bare Cu(111) substrate, ordered monolayer of the thiol C11H25NS (R-SH → RS* + ½ H2, R = 11-aminoundecyl), areal density 4.55 nm⁻², 1-molecule supercell / optB88-vdW on rev-vdW-DF2 geometries (remark: not checked against measurements; noisy by about 0.05 eV) / substrate work function before coating: 5.06 eV